Computed values

HSE06 predicts that Mg2C (Fm-3m) (-1.5% biaxial strain in the (001) plane) has an electron band mass of 0.26 mₑ.
r2SCAN predicts that changchengite (IrBiS) (uniaxially strained by -1.2% along [001]) has an electron band mass of 0.40 mₑ.
LAK gives YAlO3 (Pnma) (+3% biaxial strain in the (100) plane) an electron band mass of 1.80 mₑ.
r2SCAN gives ScInAl2N4 (P3m1) an electron band mass of 0.31 mₑ.
HLE17 gives C2H4N2O2 (P21/c) an electron band mass of 2.17 mₑ.
vdW-DF-cx gives molybdenum ditelluride (P-6m2) (under 2 GPa pressure) an electron band mass of 0.50 mₑ.
HSE06 gives BaCa4Te3Se2 (Cm) (+2.4% (010) biaxial strain) (remark: doubtful) an electron band mass of 0.38 mₑ.
LDA gives Sr5Se2S2Te (Immm) (remark: doubtful) an electron band mass of 0.40 mₑ.
r2SCAN+D3(BJ) predicts that C2H8ClNOGe (P-1) (under 3 GPa pressure) has an electron band mass of 1.16 mₑ.
PBEsol predicts that Lu3AlO6 (Cmc21) (+3.6% (100) biaxial strain) has an electron band mass of 0.35 mₑ.
HSE06 predicts that K2LiGaF6 (Fm-3m) (under 7.5 GPa pressure) has an electron band mass of 0.66 mₑ.
LDA gives C3H7PO2 (P-1) (at 3 GPa) (remark: doubtful) an electron band mass of 3.39 mₑ.